cubic B<sub>4</sub>As<sub>3</sub>P [No. 215] was studied in HSE, where its theoretical energy gap equals 1.86 eV. Within HSE, CsRbThBaS4 [P2/m] (on the lattice of CsRbThPbS4) is found to have a theoretical energy gap of 3.01 eV. rhombohedral LiH<sub>3</sub>N<sub>3</sub>C<sub>3</sub>O<sub>3</sub>Cl [No. 160] was studied in HSE, where its theoretical energy gap equals 6.41 eV. L12 Ni<sub>3</sub>Fe (-3% strain along [110], no Poisson relaxation) was studied in DFT-LDA, where its theoretical energy gap equals 0.00 eV. rhombohedral InGaPSb [No. 160] (with the lattice vectors of InAlPSb) was studied in HSE, where its theoretical energy gap equals 0.00 eV. Within HISS, FeMn3B2 [Fmm2] is found to have a theoretical energy gap of 0.00 eV. rhombohedral scandium indium gallium nitride Sc<sub>2</sub>InGaN<sub>4</sub> [No. 160] was studied in MS2, where its theoretical energy gap equals 1.32 eV. Within evGW@r2SCAN, monoclinic Sr<sub>2</sub>CP<sub>2</sub>BrI [No. 8] is found to have a theoretical energy gap of 3.27 eV.